Calculated properties

PdNiF₆ in R3̄, up-up-down-down spin configuration by r2SCAN0 -> computed energy gap 3.86 eV
C₇H₉N in Fdd2, at a pressure of 2 GPa by r2SCAN+D3(BJ) -> computed energy gap 4.11 eV
Ir₄N in Pm3̄m by PBEsol -> lowest optical phonon frequency at Γ (imaginary shown as negative) -339.1 cm⁻¹
In₅AlP₄Sb₂ in Pmm2 by PET-OMat-S (machine-learned potential) -> volume 28.5 Å3/atom